Calculated properties

gaseous SnH2(NMe3), name: dihydrido(trimethylamine)tin by G0W0@ωB97X-D3(BJ)//ωB97X-D3(BJ) → binding energy of the occupied level numbered 1 from the HOMO, degenerate sets counted once 7.5 eV
a shorted capacitor of wurtzite Al0.67Sc0.33N (0001) on Pt(111) and under Ti(0001), 8 cation planes thick, ordered alloy with zigzag chains of the rarer cation, fcc Pt and hcp Ti strained to fit the film, single domain, polarized away from the top interface by TASK on r²SCAN+rVV10 geometries (remark: not checked against measurements; an electrode reconstructed; an interface reacted) → Ez in the film (+z along the out-of-plane polarization) 7.8 MV/cm
FePt in P4/mmm, cleavage on the (001) plane, L10 structure, cut between atomic planes 1.86 Å apart, with Fe outermost on one side and Pt on the other by PBEsol → maximum local magnetic moment at a rigid opening of 0.15 Å 2.90 μ_B, maximum local magnetic moment at a rigid opening of 0.3 Å 2.94 μ_B, maximum local magnetic moment at a rigid opening of 0.45 Å 2.96 μ_B, maximum local magnetic moment at a rigid opening of 0.6 Å 2.98 μ_B, maximum local magnetic moment at a rigid opening of 0.8 Å 3.00 μ_B, maximum local magnetic moment at a rigid opening of 1.05 Å 3.01 μ_B
loss of one H atom from adsorbed Hf(NH3)Br to the Hf/N-terminated HfN(100) surface, leaving Hf(NH2)Br* and H* by rev-vdW-DF2 (remark: the barrier may be too low, as DFT didn't follow the whole path) → N–H distance in the transition state, breaking bond 1.28 Å, absolute value of the transition-state imaginary frequency, frozen slab 1178 cm-1, net Bader charge of the adsorbate at the transition state -0.13 e, ZPVE correction to the forward barrier height -0.18 eV
InMe3 adsorbed on AlN(10-10), with one OH on each top Al and one H on each top N, coverage 1.08 per nm², intact by r²SCAN+rVV10 (remark: the surface is metastable, as it has a lower form) → d_min(In_ads-O_surf) 2.33 Å, largest-magnitude change in In-C bond length on adsorption (signed) 0.037 Å
amorphous Y2Si2O7 network, reaction Y-O + NH3 → Y-NH2 + H-O of one molecule with one Y-O bond, for one 2.3 Å Y–O linkage taken as typical, its attacked Y having 7 bonds to O and its outgoing O bridging 4 Y at 98°, 105° and 125° to the linkage by PBE0-D3(BJ) on r²SCAN+rVV10 geometries (remark: a learned potential made the glass; the attacked bond doesn't fully break) → theoretical supercell bandgap at the Γ point in the transition state 6.33 eV, theoretical Γ-point electronic gap of the cell in the reaction's final state 5.82 eV
O vacancy with added N near the Al2O3/Al0.25Ga0.75N(0001) interface, a-Al2O3/Al0.25Ga0.75N(0001) Ga-face, interface 1, 0.8 Å into the a-Al2O3 by r2SCAN (remark: one site in one model; not checked against measurements) → binding energy with respect to atomic N (positive = exothermic binding), q = +1 → +1 4.08 eV, binding energy with respect to atomic N (positive = exothermic binding), q = 0 → 0 5.21 eV, N binding energy Eb (free-atom reference, positive if bound, EF at the Al0.25Ga0.75N CBM) 6.21 eV
reaction Si3H8* → SiH3SiH2SiH2* + H* on Si-terminated tetragonal MoSi2(112) precovered with 2.4 (CH3)3CN per nm², supercell area of 1.65 nm² by optB88-vdW//rev-vdW-DF2 (remark: the same calculation in rev-vdW-DF2 missed its lab check on clean surfaces' barriers; the clean surface's cell may differ in width) → difference in gas-referenced transition-state energy between the covered and clean surfaces (covered − clean) 0.66 eV
p(2×1)-O/Mo(110) (0.5 ML, threefold hollow), surface Mo atom (bonded to 2 O and 10 Mo, and to O of the adsorbate; 1.1 Å below the adsorbate-free surface's top heavy atom) beside reacted BuPO3H2 (split into C4H10O3P (on Mo) and H (on O)), adsorption density 0.55 nm⁻² by r²SCAN ΔSCF on r²SCAN+rVV10 geometries (remark: its lab check passed, but had no case like this; other products may be lower) → Mo 3d5/2 BE (vs. EF, one-point calibration to experiment) 228.37 eV, binding energy offset of the molybdenum 3d5/2 photoemission peak from the substrate's own peak 0.48 eV, initial-state part of BE(Mo 3d5/2) − BE(substrate Mo 3d5/2) 0.57 eV, core-hole screening contribution to the Mo 3d5/2 BE shift relative to the substrate signal -0.09 eV
C-type Y2O3, Si-Ge pair (SiY–GeY), charge +1, spin 1/2, on the Y site with 6 O at a mean 2.28 Å and the Y site with 6 O at a mean 2.28 Å, about C1 symmetry, nucleus: Ge with 3 O at 1.82 to 1.89 Å, part of the defect and with the most spin by PBEsol on HSE06 geometries (remark: this charge is never the stable one; the isotropic part lacks core polarization) → isotropic ⁷³Ge hyperfine constant -713 MHz, ⁷³Ge axial hyperfine parameter b (defined by A∥ = a + 2b) -13.7 MHz
interstitial F in amorphous Ga-Zn-O with an Ga/Zn atomic ratio of 1/2, mean over 8 sites with 3 Zn around the defect's anion by HSE06 (remark: a learned potential made the glass; not checked against measurements; a lower hop is often missed; one hop doesn't show how mobile it is) → minimum hopping barrier Eb of F in charge state -1 0.81 eV
decomposition of adsorbed SiH2I2 to adsorbed SiH2I and adsorbed I on silicon-terminated C54 TiSi2(111) with 15.4 preadsorbed fluorine atoms per square nanometer, supercell area of 1.36 nm² by harmonic transition-state theory on rev-vdW-DF2 (remark: this method missed its lab check on clean surfaces' barriers; the surface itself rearranges; the layer rearranges into a lower form than its reference; the layer has a lower arrangement that the search missed; counts from the reactant's rearranged layer; the top may be too high, as its layer is in a higher form than the reactant's; may include a further rebuilding of the surface) → log10 of the forward rate constant in s⁻¹ at 200 °C -13.4, log10 of the forward rate constant in s⁻¹ at 300 °C -8.9, log10 of the forward rate constant in s⁻¹ at 400 °C -5.8
gaseous NbF5(CO), name: carbonylpentafluoroniobium by G0W0@ωB97X-D3(BJ)//ωB97X-D3(BJ) (remark: not checked against measurements) → binding energy of the occupied level numbered 13 from the HOMO, degenerate sets counted once 37.3 eV
gas-phase ligand exchange RhCl3 + Si(CH3)3(N(CH3)2) → Rh(N(CH3)2)Cl2 + SiCl(CH3)3 by r²SCAN-D4//ωB97X-D3(BJ) (remark: not checked against measurements; a ground state's spin is unsure) → H(TS) − H(separated reactants) at 298 K on the singlet (S = 0) surface -102.5 kJ/mol
zircon (ZrSiO4), substitutional Al on the Si site (AlSi), Q = 0, S = 1/2, point group ~Cs by DD-PBE0 on HSE06 geometries (remark: a lower, rearranged state exists) → net spin magnetization summed over all Al sites -0.01 electrons, net spin magnetization summed over all O sites 1.03 electrons, net spin magnetization summed over all Si sites 0.00 electrons, net spin magnetization summed over all Zr sites -0.02 electrons
amorphous In-Ga-Zn oxide (In:Ga:Zn = 2:1:3), Ga atom (bonded to 4 O; 3.44 Å from the defect) at an O vacancy (charge +2; the missing O was bonded to 2 In and 1 Zn; nearest metals Zn at 2.3 Å, In at 2.3 Å, In at 2.8 Å, In at 3.1 Å and In at 3.2 Å) by r2SCAN (remark: such values missed their lab check; a learned potential made the glass) → nuclear quadrupole coupling constant C_Q of ⁷¹Ga 15.2 MHz, ηQ 0.76
V_O defect in the Ti3AlC(001)–m-HfO2(001)–Ti3AlC(001) sandwich, N = 7.5×10¹³ cm⁻², m-HfO2 site coordinated to 4 Hf, 4.1 Å from the electrode's outermost plane at interface 1 by LAK (remark: one site in one model; not checked against measurements) → defect formation energy at the electrode Fermi level, referenced to O2 molecules 6.21 eV, scavenging energy for moving this site's O to an interstitial site inside the electrode (negative = favourable) 2.36 eV, reaction energy for O scavenging from this site by an existing C vacancy in the electrode (negative = exothermic) 1.05 eV, interface segregation energy of O from this site, nearer interface (negative if favourable) 0.66 eV
amorphous In-Ga-Zn oxide (In:Ga:Zn = 2:1:2), O atom (neighbours Ga at 1.86 Å (which has 5 O), Zn at 1.89 Å (5 O), Zn at 1.90 Å (4 O); 3.94 Å from the defect) at an O vacancy (charge +2; the missing O was bonded to 3 In and 1 Zn; nearest metals Zn at 2.0 Å, In at 2.2 Å, In at 2.6 Å, Zn at 2.8 Å and In at 3.2 Å), 1 eV broadening, energy scale calibrated to ZnO's measured peak by LAK with a full core hole on r²SCAN geometries (remark: not checked against measurements; a learned potential made the glass) → peak absorption cross section at the oxygen K edge (1st peak out of 6) 0.99 Mb, σ_peak (O K-edge, 2nd of 6 peaks) 0.95 Mb, O K-edge XAS peak height (absolute cross section, 3rd of 6 peaks) 0.58 Mb, O K-edge absorption cross section at the 4th of 6 peaks 0.49 Mb, O K-edge absorption cross section at the 5th of 6 peaks 0.51 Mb, O K-edge absorption cross section at the 6th of 6 peaks 0.42 Mb
Ge on Si's site near the interface of SiO2 on Si0.75Ge0.25(001) strained to Si, 1.2 Å into the amorphous SiO2 from interface 1, at a site bonded to 4 O by HISS (remark: one site in one model; shallow levels aren't counted) → stable charge state q for EF anywhere in the Si0.75Ge0.25 band gap 0.00 e
bare Co(0001), N atom (in C6H18N3Si; bonded to 2 C and Si, and to Co of the surface; one of 2 alike) of reacted SiH(NMe2)3 (split into C6H18N3Si (on Co) and H (on Co)), coverage 1.19 per nm² by r²SCAN ΔSCF on r²SCAN+rVV10 geometries (remark: not checked against measurements; other products may be lower) → chemical shift ΔEb of the N 1s core level, vacuum-referenced by adding the adsorbate-free surface's work function, relative to N bound to 2 C and Si in an isolated HSi(NMe2)3 molecule 0.00 eV
α-quartz SiO2(10-10) with 7.6 vicinal silanols per nm², band of the antisymmetric deformation of CH3 bonded to Si (6 modes per cell) at the reacting site after the step O-H* + SiMe3(NMe2) → O-SiMe3* + HNMe2, 1.3 nm² cell by r²SCAN+rVV10 (remark: such values missed their lab check in r2SCAN+rVV10; the product may have lower forms) → intensity-weighted band center in the harmonic approximation 1452 cm-1, harmonic freq. (deuterated, H → D) 1048 cm-1
one He atom on free-standing graphene with a trivacancy, at the transition state for passing through by rev-vdW-DF2 on r²SCAN+rVV10 geometries (remark: the spin state depends on the k-mesh) → net spin magnetisation 1 μ_B
a-In–Ga–Zn–O with cation ratio In:Ga:Zn = 4:1:1, O atom (bonded to 1 In, 1 Ga and 1 Zn; 3.32 Å from the defect) at an O vacancy holding one H (charge +1; as H on metal; the missing O was bonded to 2 In and 1 Ga; nearest metals Ga at 1.7 Å, In at 2.4 Å, In at 2.6 Å, In at 3.3 Å and In at 3.6 Å) by LAK on r²SCAN geometries (remark: such values missed their lab check; a learned potential made the glass) → ¹⁷O quadrupole coupling C_Q (eQV_zz/h) 4.40 MHz
orthorhombic (Pca2_1) HfO2(001) ferroelectric capacitor with Ti-terminated TiN(111) electrodes at zero bias, 8 cation planes thick, rock-salt TiN strained to fit the film, abrupt single-domain model, polarization counted from cubic fluorite, with 1/2 O removed and 1/2 F added for each outermost cation at its top interface, polarized toward the top interface by PBEsol with a finer k-mesh on r²SCAN+rVV10 geometries (remark: not checked against measurements; includes any change in the interface's reconstruction) → energy change from the stoichiometric interface (relative to O2 and F2 at 0 K, uncorrected) 0.59 eV per O replaced
Al(CH3)2Cl on Al/Sc-terminated Al3Sc(111) in the presence of preadsorbed bromine (7.7 × 10¹⁴ atoms/cm²), supercell area of 1.16 nm² by RPBE//rev-vdW-DF2 (remark: the same calculation in rev-vdW-DF2 missed its lab check on clean surfaces; an adsorbed state may be short-lived; it binds differently on the clean surface) → adsorption energy difference from the bare surface (positive if weaker) 0.76 eV
pristine Ru(0001) slab, band of the bend of SiH bonded to three Ru (mixed with the antisymmetric stretch of H bonded to Ru and Si; the 2nd highest in wavenumber of 3 such; one mode per cell) at the reacting site before the step Cl* + SiH3* → SiH3Cl (earlier: SiH3Cl dissociates at its bond to Cl), 1.0 nm² surface cell by rev-vdW-DF2 (remark: not checked against measurements) → IR band intensity per simulation cell (electric field along the surface normal) 0.9 km/mol
TiN in Fm-3m, randomly placed Ta atoms on Ti sites, 2.9 per 100 lattice sites, or 6% of the Ti sites by r²SCAN on PBEsol geometries → DOS at EF 0.39 states/(eV atom)
an O vacancy near the interface of Hf0.5Zr0.5O2/SiO2 on Si(001), 0.1 Å into the amorphous Hf0.5Zr0.5O2 from interface 2, the first interface of SiO2 with Hf0.5Zr0.5O2 by HISS (remark: one site in one model; shallow levels aren't counted; the defect moves or rebonds away from this site; includes a wider rearrangement of the stack; a lower state of another sort isn't counted; a lower structure may be missing) → thermodynamically stable charge state with the Fermi level at the Si valence band maximum 2 e, stable charge state at the Si CBM 0.00 e
a-In–Ga–Zn–O with cation ratio In:Ga:Zn = 2:3:1, Zn atom (bonded to 4 O at 1.93 to 2.06 Å), undefected host, quenched structure no. 8 by r2SCAN (remark: such values missed their lab check; a learned potential made the glass) → C_Q (e²qQ/h) of ⁶⁷Zn 19.2 MHz, ηQ 0.17
gaseous Ru(CH3O)F4 by ωB97X-D3(BJ) → dipole moment μ 3.17 D
the reaction SiH3CH3* → CH3* + SiH3* on Si-terminated TaSi2(10-12) precovered with 11.8 Si per nm², 1.53 nm² cell by rev-vdW-DF2 → C–Si distance in the transition state, breaking bond 2.18 Å, absolute value of the transition-state imaginary frequency, frozen slab 280 cm-1, net Bader charge of the adsorbate at the transition state -0.10 e, ZPVE correction to the forward barrier height -0.03 eV
o-Hf0.5Zr0.5O2 (Pca2₁, polar), (101)-oriented film at +2% biaxial strain, single Hf16Zr16O64 special quasirandom structure, lowest unconstrained polarization-switching path found for 32 formula units by r²SCAN+rVV10 (remark: not checked against measurements; its saddle is one of uniform reversal) → energy barrier for polarization reversal 41.8 meV per formula unit